Computed values

crystal  space group  theory  result
Ga4AlAs5  I-4  DFT-r2SCAN  lowest optical phonon frequency at Γ (imaginary shown as negative) 95.71 cm^-1
trigonal Ca₂PI  P3m1  DFT-PBEsol  lowest optical phonon frequency at Γ (imaginary shown as negative) 61.05 cm^-1; average high-frequency dielectric constant 5.385; isotropically averaged refractive index n(λ → ∞) 2.321; birefringence Δn (n_e − n_o) -0.122